Compound, Symmetry, System, observed, Functional, Remark, Result
niobium phosphide, "P-6m2, No. 187", -, -, PBE+rVV10L, -, volume 16.0 Å³/atom
W3S5Se, "Cm, No. 8", +3% (001) biaxial strain, -, r²SCAN+D3(BJ)-ATM, doubtful, mean electronic relative permittivity 11.49; long-wavelength refractive index (mean over directions) 3.389
Co3Ni2Si10, "Immm, No. 71", under +1.2% shear between [001] and [100], -, DFT-PBE, -, energy relative to the unstrained cell 0.243 meV/atom; shear stress 0.524 GPa
W3Ag, "P2/m, No. 10", -, -, EAM (force field), -, volume 16.6 Å³/atom
LaYAl2O6, "Imm2, No. 44", -, -, DFT-PBE, -, formation energy -3.30 eV/atom
TiV2NbO8, "C2/m, No. 12", -, -, vdW-DF-C09, -, formation energy -2.96 eV/atom
ordered AlP0.75As0.25, "Amm2, No. 38", -, -, DFT (LDA), -, lowest optical phonon at the zone centre (negative if imaginary) 82.42 cm⁻¹
ordered Cd0.5Hg0.5Te, "P3m1, No. 156", -, -, DFT-HSE06, -, computed band gap 0.40 eV
GaY2N3, "P3m1, No. 156", -, -, MACE-MPA-0 (machine-learned potential), -, elastic constant C44 48.28 GPa; Poisson's ratio (Hill average) 0.376; longitudinal speed of sound in a polycrystal 5.149 km/s; transverse speed of sound in a polycrystal 2.293 km/s; elastic Debye temperature 303.9 K
wurtzite gallium arsenide, -, -, GaAs (F-43m): Debye temperature = 344 K (0 K), DFT (LDA), -, elastic Debye temperature 335.1 K
ScBi2FeO6, R3, +0.75% uniaxial strain along [0001], -, DFT-PBEsol, not the ground state, net magnetic moment 0.50 μB/atom
ZrTi2, "P6/mmm, No. 191", "biaxially strained by +1.5% in the (0001) plane, cell otherwise fixed", -, EAM (force field), without LO-TO splitting, highest zone-center phonon frequency 253 cm-1
WMoSe2Te2, P-6m2, -, -, PBE+D3(BJ), without LO-TO splitting, highest zone-center phonon frequency 295 cm-1
Fe3Co4, "R-3m, No. 166", -, -, DFT (LDA), -, lattice constant a 2.383 Å; lattice constant c 40.94 Å; density 9.982 g/cm³; mean distance to the nearest neighbour 2.372 Å; shortest distance from Fe to its first shell of neighbours 2.364 Å; longest distance from Fe to its first shell of neighbours 2.391 Å
Sn3S2Se, "P-3m1, No. 164", -, -, DFT-PBEsol, -, lowest optical phonon at the zone centre (negative if imaginary) 41.07 cm⁻¹
CdCuS2, "R3m, No. 160", -, -, MACE-MPA-0 (machine-learned potential), -, bulk modulus 59 GPa